Simulation summary

CaSc₄Ga₅ (space group P4/mmm)
functional: DFT-PBEsol
density of states within about 0.4 eV of the Fermi energy: 0.556 states/eV per atom

Ni₂ZrSnO₆ (space group R3)
functional: DFT-r2SCAN
remark: not the ground state
a-axis lattice constant: 5.221 Å
unit-cell edge length c: 14.18 Å